Computed values

Calculations on Mo on C's site in C [Fd-3m] (charge +1, spin 1/2, about C2v symmetry, nucleus: Mo with 12 C at 1.85 to 2.57 Å, part of the defect and with the most spin) with DD-PBE0 on HSE06 geometries (remark: transition-metal guests' couplings missed their lab check; the orbital term is left out, and may be large) yield an isotropic ⁹⁵Mo hyperfine coupling a of 56.6 MHz and a molybdenum-95 axial hyperfine coupling b (A∥ = a + 2b) of 28.8 MHz.